DFT-HSE06 run on tetragonal Ti2Al3 in P4/m finished: density of states within about 0.4 eV of the Fermi energy = 0.422 states/eV per atom
DFT-PBEsol run on Hf2Mn3Fe in P63/mmc, (10-10) surface, 8.3 Å film finished: net magnetization = 0.78 μB per atom
DFT (LDA) run on Sc2AlNbO7 in Cm, (010) surface, 13.3 Å film finished: electron affinity χ = 2.72 eV
DFT-r2SCAN run on modified spinel dimagnesium silicate, In(Si) defect, 1 in 4 finished: total spin moment per cell = 1 μB, maximum site-projected spin moment = 0.591 μB
DFT-HSE06 run on orthorhombic Sr2ZnPAs in Cmc21, (110) slab, 8.2 Å film finished: average nearest-neighbor distance = 2.594 angstrom, film thickness (nucleus to nucleus) = 8.450 angstrom, minimum interatomic distance = 2.291 angstrom
DFT-PBEsol run on MnAuSe4 in P2/m, Br substituting for Se (next to 2 Au and 1 Mn), 6.25% Br finished: cell length a = 4.915 angstrom, b-axis length = 3.614 angstrom, cell parameter along the c axis = 7.052 angstrom, mean dopant–neighbour distance over the 3 closest atoms = 2.573 angstrom, atomic volume change ΔΩ/Ω_0 = 0.530 %
DFT-r2SCAN run on Ni2In-type MnCoGe, Ga(Co) defect, 1 in 12 finished: substitution energy E_sub = 1.29 eV
DFT-r2SCAN run on orthorhombic Ti5Ge in Cmmm, (010) slab, 12.7 Å film finished: surface energy σ = 2.19 J/m²
r2SCAN+SOC run on Ca6Pd5Ag in Cmmm, (010) surface, 7.4 Å film (remark: doubtful: it includes the strain energy of another functional's geometry) finished: surface energy σ = 0.82 J/m²
GAM run on orthorhombic BaZn2Al5 in Immm, (100) slab, 10.6 Å film finished: electron work function = 3.50 eV
DFT (LDA) run on HInO2 in P213, neutral In vacancy, 64-atom cell finished: total spin moment per cell = 3 μB, maximum site-projected spin moment = 0.667 μB
DFT-HSE06 run on TiAg2Cu3Al4 in Cm, Cd substituting for Ag (13-fold site), 1 in 6 finished: density of states within about 0.4 eV of the Fermi energy = 0.351 states/eV per atom
DFT-PBEsol run on MnZnTi2O6 in R3, Al substituting for Zn, 1 in 4 finished: substitution energy E_sub = -2.28 eV
DFT-r2SCAN run on La2NiGa6 in Fm-3m, (111) surface, 20.4 Å film finished: average nearest-neighbor distance = 2.635 angstrom, film thickness (nucleus to nucleus) = 18.14 angstrom, minimum interatomic distance = 2.470 angstrom
r2SCAN+D3(BJ) run on trigonal W3VS4Se4 in P3m1, neutral Va(W) defect (next to 6 Se), 36-atom cell finished: average outward breathing displacement of the defect's nearest neighbours = -0.036 angstrom, maximum host-atom displacement Δr_max = 0.047 angstrom
PET-OMat-S (machine-learned potential) run on tetragonal Ta4MoCr in P4/mmm, (110) slab, 6.7 Å film finished: surface energy σ = 2.48 J/m²